Simulation summary

* CdMgO₆Sn₂ (R3): MS2 calculated smallest direct gap 1.922 eV
* dhcp Al: PBE (remark: doubtful) mean Fermi velocity 12.61 10⁵ m/s
* AlGaIn₂O₆ (R3), +1.2% uniaxial strain parallel to [11̄00]: PBE mean electron effective mass 0.21 m_e
* InAl3N4 (Cm): LAK mean electron effective mass 0.28 m_e
* CoCu₂ (I4/mmm), under biaxial strain of +1% in the (110) plane: WC net magnetic moment 0.5 μB/atom
* LaO₉Y₅ (Cm): PBE calculated smallest direct gap 4.002 eV
* SnBr2, sheet: PBEsol electron affinity 4.3 eV
* Al₆GaN₇ (R3m), at a pressure of 10 GPa: PBEsol lattice constant a 3.061 Å, lattice constant c 52.48 Å, density 3.857 g/cm³, mean distance to the nearest neighbour 1.868 Å, shortest distance from Al to its first shell of neighbours 1.858 Å, longest distance from Al to its first shell of neighbours 1.872 Å